With PBE0-D3(BJ)//ωB97X-D3(BJ), we obtain for the gas-phase dissociative ionization e⁻ + TiF3(NMe2) → TiF3 + NMe2⁺ (rearranged) + 2 e⁻ (remark: not checked against measurements) a thermochemical threshold energy at 0 K of 8.96 eV.